r2SCAN meta-GGA predicts that a defect pair of a F-on-O substitution and H in an interstitial position in Hf1 O4 Zr1 [Pc, no. 7] (on the O site with 1 Hf + 2 Zr neighbours at a mean 2.11 Å, net spin 0 μB at charge 0 and 1 μB at charge -1) (remark: one charge is never the lowest (negative U); such values missed their lab check) has a structural relaxation energy of the q = 0 state from the atomic positions of the q = -1 state of 0.96 eV, a mean number of phonons emitted (Huang–Rhys factor) on relaxing in charge state 0 from the charge -1 geometry of 36, a ħΩ (charge 0, 0/-1 configuration coordinate) of 21 meV and a ħΩ (charge -1, 0/-1 configuration coordinate) of 21 meV. LAK on r2SCAN geometries predicts that a Zn atom (bonded to 4 O; 3.64 Å from the defect) at an O vacancy (charge 0; the missing O was bonded to 1 In, 1 Ga and 2 Zn; nearest metals Ga at 1.4 Å, Zn at 1.6 Å, Zn at 1.7 Å, In at 2.7 Å and Zn at 3.3 Å) in amorphous In-Ga-Zn-O (In:Ga:Zn = 5:1:6) (remark: such values missed their lab check; a learned potential made the glass) has a ⁶⁷Zn quadrupole coupling C_Q (eQV_zz/h) of 27.9 MHz. HSE06 hybrid DFT predicts that Sn on Te's site in Bi3SbTe6 [R-3m] (an ordered alloy, on the 6c site with 3 Bi neighbours at a mean 3.07 Å) (remark: a further charge may be stable; this method missed its lab check) has a lowest stable charge state of -2 e. r2SCAN+rVV10 predicts that monoclinic (P21/c) ZrO2 with Ga on 12.5% of the cation sites and compensating vacancies on 3.12% of the O sites (clamped to the polar phase's (111) plane at 0% biaxial strain, in its own lowest orientation, one quasi-random Zr28Ga4O62 cell) (remark: the monoclinic phase is strongly distorted) has a theoretical density of 5.626 g cm⁻³ and an effective phonon frequency of the polar modes of 290 cm⁻¹.